First-principles data

Q: What does HSE06 hybrid DFT give for Au₂In₃ (space group P6₃/mmc)?
A: The density of electronic states g(E) within roughly 0.2 eV on either side of the Fermi level is 0.329 states/eV per atom.